| formula | space group | theory | remark | most imaginary phonon frequency [cm-1] | highest phonon frequency [cm-1] | highest longitudinal phonon frequency at gamma [cm-1] |
|---|---|---|---|---|---|---|
| K2PO2N | Cmcm, no. 63 | r2SCAN | has imaginary modes | -91 | 1314 | 1314 |